Calculated properties

Q: What does GGA-PBEsol give for tetragonal YOCl?
A: The G_VRH is 39.10 GPa, the modulus of elasticity (Hill average) is 102.0 GPa, the elastic stiffness c11 is 170.3 GPa, the elastic stiffness c12 is 55.75 GPa and the elastic stiffness c13 is 65.69 GPa.